Al$_2$AuCuS$_4$ in I$\bar{4}$, tetragonal, pressure: 2 GPa | HSE06 | theoretical smallest direct gap: 2.658 eV | hole mass (harmonic mean over directions): 0.929 m_e
indium niobate (InNbO$_4$) in P2/c, monoclinic | HSE06 | theoretical smallest direct gap: 4.941 eV | median energy of the optical transitions: 8.857 eV